According to HSE06-D3(BJ)//r2SCAN+rVV10, a neutral Mg atom on Ga's site in clean GaAs(001)-c(4×4)β surface (1.28 nm² simulation cell) (remark: r2SCAN+rVV10 missed its lab check; its electronic state is in doubt; may include the trapping of the dopant's carrier) has a segregation energy from the ninth to the fifth atomic layer (negative if favorable) of -0.15 eV and an energy change on moving the solute from the ninth to the seventh atomic layer (negative if favourable) of -0.03 eV.